With PET-MAD-S 1.6 (machine-learned potential), we obtain for CaAgPb2 [P4/nmm] a C44 of 12.12 GPa, an isotropic Poisson ratio (VRH) of 0.349, a longitudinal sound speed in the polycrystalline material of 2.592 km/s, a transverse sound velocity vt of the polycrystalline aggregate of 1.247 km/s and an elastic Debye temperature θD of 139.6 K.
Calculations on tetragonal KLiWO4 [#82] with hybrid DFT (HSE06) yield a computed band gap of 6.44 eV.
With WC, we obtain for tetragonal CoCuAl2 [#139] (+2% uniaxial strain along [110], other dimensions held) a DOS within ~0.2 eV of EF of 0.490 states/eV per atom.
With DFT (PBEsol), we obtain for tetragonal Pd2PtNi9 [#123] a mean atomic volume of 11.6 Å^3/atom.